formula & case & theory & remark & result \\
\hline
pristine (110) facet of rutile-type TiO2 & surface Ti atom (bonded to 5 O, and to N of the adsorbate; 1.2 Å below the adsorbate-free surface's top heavy atom; one of 2 alike) beside the adsorbed product of the step N2H4 → NHNH2* + H* (N2H4 dissociates at a bond to H), adsorbed at a surface density of 0.87 × 10¹⁴ per cm² & r²SCAN ΔSCF on r²SCAN+rVV10 geometries & its calibration, in a metal, may not carry over; the product may have lower forms; less sure for a transition metal in a compound & Ti 2p3/2 binding energy (referenced to the vacuum level of the adsorbate-free surface, calibrated to one measured line) 463.61 eV \\
clean TiN(100) & surface Ti atom (bonded to 5 N, and to Cl of the adsorbate; level with the adsorbate-free surface's top heavy atom; one of 5 alike) beside the adsorbed product of the step WCl5 → WCl4* + Cl*, adsorbed at a surface density of 0.86 × 10¹⁴ per cm² & RPBE ΔSCF on r²SCAN+rVV10 geometries & its lab check passed, but had no case like this; may be in another magnetic state; its calibration, in a metal, may not carry over; the product may have lower forms & EB(Ti 2p3/2) (EF = 0, calibrated to one experimental line) 454.94 eV \\
pristine Ti(0001) & surface Ti atom (bonded to H and 9 Ti; 0.1 Å below the adsorbate-free surface's top heavy atom; one of 3 alike) beside reacted SiMe2(NMe2)2 (split into C4H10NSi (on Ti), 2 × H (on Ti) and C2H6N (on Ti)), adsorbed at a surface density of 0.84 × 10¹⁴ per cm² & RPBE ΔSCF on r²SCAN+rVV10 geometries & its lab check passed, but had no case like this; other products may be lower & EB(Ti 2p3/2) (EF = 0, calibrated to one experimental line) 453.66 eV; Ti 2p3/2 BE shift from the substrate signal -0.07 eV \\